r²SCAN gives CeN (Fm-3m) an energy of formation of -1.7 eV per atom. In experiments on it, the formation enthalpy is -78.2 kcal/mol, or -1.7 eV/atom (298 K).